DFT results

An O atom (bonded to 3 Ga; 2.78 Å from the defect) at interstitial H (charge +1; as a hydroxyl; nearest metals Ga at 2.3 Å, In at 2.5 Å, Ga at 2.7 Å, Ga at 2.8 Å and In at 3.1 Å) in amorphous In-Ga oxide (In:Ga = 1:2) was studied in DFT-r2SCAN (remark: not checked against measurements; a learned potential made the glass; without the cell's charged background, about 0.2 eV higher per unit of positive charge; with the core hole its sign may differ), where its O 1s BE shift (initial state only) vs. mean O BE of the defect-free film equals 0.61 eV and its O 1s binding energy shift in the initial-state approximation, relative to the same atom without the defect equals 0.00 eV. gaseous ZnMe2(py) (name: dimethyl(pyridine)zinc) was studied in binary-encounter-Bethe (BEB) theory on Hartree-Fock orbitals with an ωB97M-V threshold (remark: not checked against measurements), where its electron-impact total ionization cross section (TICS) at 70 eV equals 20.7 Å², its electron-impact total ionization cross section (TICS) at 100 eV equals 20.3 Å², its electron-impact total ionization cross section (TICS) at 200 eV equals 16.5 Å², its electron-impact total ionization cross section (TICS) at 500 eV equals 10.1 Å² and its electron-impact total ionization cross section (TICS) at 1000 eV equals 6.24 Å². Within r²SCAN ΔSCF, an O atom (of a hydroxyl; neighbours In at 2.12 Å (which has 6 O), In at 2.20 Å (6 O), In at 2.38 Å (6 O); H at 0.984 Å; 0.98 Å from the defect) at interstitial H (charge +1; as a hydroxyl; nearest metals In at 2.7 Å, In at 2.7 Å, In at 2.8 Å, In at 3.0 Å and In at 3.1 Å) in amorphous 4:1:1 indium-gallium-zinc oxide (remark: a learned potential made the glass; the structure isn't a minimum in HSE06; includes a lasting rearrangement of the glass; without the cell's charged background, about 0.2 eV higher per unit of positive charge) is found to have an O 1s chemical shift in binding energy, referenced to the average of all O sites in the defect-free film of 1.44 eV. an unsupported 6-cation-layer slab model of the rutile (P42/mnm) SnO2 (101) surface (biaxial strain ε = -2%, bare surfaces) was studied in r²SCAN+rVV10 (remark: not checked against measurements), where its specific surface energy (mean of both faces, relative to the equally strained crystal) equals 1.88 J/m2, its energy relative to the bulk rutile (P42/mnm) phase without strain equals 541.5 meV per cation, its energy of the equally strained crystal that it was cut from relative to the bulk rutile (P42/mnm) phase without strain equals 31.4 meV per cation and its magnitude of the vacuum-level offset between the two faces equals 0.00 eV. CH3CHCH2 adsorbed on Si-terminated TaSi2(10-12) was studied in rev-vdW-DF2 (remark: this method missed its lab check on binding energies), where its harmonic free energy of adsorption at 10 Pa and 200 °C equals 0.33 eV, its harmonic free energy of adsorption at 10 Pa and 300 °C equals 0.61 eV and its harmonic free energy of adsorption at 10 Pa and 400 °C equals 0.88 eV. the CsCl-type RuAl(110) / about 10 Å of melt-quenched Ti3SiN4 / CsCl-type RuAl(110) junction (the lowest in energy of 3 small samples, listed from the bottom up, close-packed rows parallel) was studied in DFT-r2SCAN (remark: this method missed its lab check; a learned potential made the glass), where its rigid W_sep at the weakest rigid cut equals 4.08 J/m2, its work of separation after relaxation at the weakest rigid cleavage plane equals 3.06 J/m2, its rigid work of separation (between the lower RuAl and the Ti3SiN4) equals 4.08 J/m² and its rigid work of separation (between the Ti3SiN4 and the upper RuAl) equals 4.38 J/m². the reaction Ta(N(CH3)2)4(NH2)* + H* → Ta(N(CH3)2)3(NH2)* + HN(CH3)2* on N-terminated ε-TaN(10-11) was studied in RPBE//rev-vdW-DF2 (remark: a much lower path may exist), where its E_a relative to separately adsorbed reactants equals 2.76 eV. Within DFT-r2SCAN, polar orthorhombic (Pca21) Hf0.5Zr0.5O2 with Cd on 9.38% of the cation sites and compensating vacancies on 4.69% of the O sites (fully relaxed, single Zr15Hf14Cd3O61 SQS) (remark: not checked against measurements; the polar phase is strongly distorted; a more distorted form of the stress-free polar phase is lower) is found to have a one third of the trace of the optical dielectric tensor of 4.77. the gas-phase dissociative ionization e⁻ + GaCl2(OiPr) → GaCl(OiPr)⁺ + Cl + 2 e⁻ was studied in B2GP-PLYP-D3(BJ)//ωB97X-D3(BJ) (remark: not checked against measurements), where its thermochemical threshold at 0 K equals 11.60 eV. Within transition-state theory on HSE06-D3(BJ)//r²SCAN+rVV10, the reaction Mo(CO)6 → MoC6O6(NH2)* (in which the surface's Si-N bond parts, with what it took from the surface in brackets) at a full inhibitor layer of butyltrihydroxysilane (bound by Si(nBu)(OH)3 + NH2* → SiC4H11O3* + NH3; 3.4 per nm²) on non-crystalline Si3N4 with 4.3 surface NH2 and 4.3 surface NH per square nanometer (10 Pa gas pressure, 1.16 nm² cell) (remark: not checked against measurements; from a constrained structure, not a true saddle; its edge-sharing tetrahedra may be unusually reactive; one patch of a glass that a learned potential made; the slab has a lower form; with estimated vibrations) is found to have a lg(k/s⁻¹) for the reaction starting from the adsorbed state, 250 °C of -30.9. Within r²SCAN+rVV10, bare m-HfO2(001) with adsorbed TiCl4 (molecular adsorbate, areal density 0.95 nm⁻²) (remark: the surface is metastable, as it has a lower form; at best metastable, as a reacted form is lower in r2SCAN+rVV10) is found to have a sum of the net atomic Bader charges over the adsorbate of -0.30 e and a change in vacuum level on adsorption of 0.20 eV. Within DFT-r2SCAN, an In atom (bonded to 5 O; 2.87 Å from the defect) at an O vacancy (charge 0; the missing O was bonded to 1 In, 1 Ga and 1 Zn; nearest metals Zn at 1.7 Å, Ga at 1.7 Å, In at 2.5 Å, Ga at 2.6 Å and In at 2.9 Å) in InGaZnO4 in the amorphous state (remark: such values missed their lab check, which had only other elements; a learned potential made the glass; includes a lasting rearrangement of the glass) is found to have a ¹¹⁵In NMR quadrupolar coupling parameter C_Q of -241 MHz and an EFG asymmetry parameter η of 0.06. the aqueous conversion of [Ce(HO2)2(OH)(H2O)4] (roughly square antiprismatic, doublet, ligand bound by 2 O and 1 OH, protonated at O and coordinated O) to [Ce(HO2)2(OH)(H2O)2] (pentagonal bipyramidal, doublet, ligand bound by 2 O and 2 OH, protonated at coordinated O ×2) (balanced by liquid water; ligand, in any protonation state: peroxide) was studied in LC-ωPBE-D3(BJ)/SMD//B3LYP-D4 with no outer waters (remark: not checked against measurements), where its standard Gibbs free energy change at 25 °C equals -32.5 kJ/mol. Within DFT-r2SCAN, AlB2-type ZrB2 (at the r2SCAN equilibrium geometry) is found to have a ballistic conductance per unit area across the (0001) plane of 0.307 ×10¹⁵ S/m², a ballistic conductance per unit area across the (10-10) plane of 0.330 ×10¹⁵ S/m², a ballistic conductance per unit area across the (11-20) plane of 0.332 ×10¹⁵ S/m² and a ballistic conductance per unit area across the (10-11) plane of 0.329 ×10¹⁵ S/m². the reaction CH3C(O)CHC(CH2)O* → CH2C(O)CHC(CH2)O* + H* on Ru(10-15) was studied in RPBE//rev-vdW-DF2 (remark: not checked against measurements), where its reaction energy with each species adsorbed separately equals -0.44 eV. the gas-phase dissociative ionization e⁻ + SiCpMe → SiCp + CH3⁺ + 2 e⁻ was studied in r²SCAN-D4//ωB97X-D3(BJ) (remark: not checked against measurements), where its thermochemical threshold at 0 K equals 12.84 eV.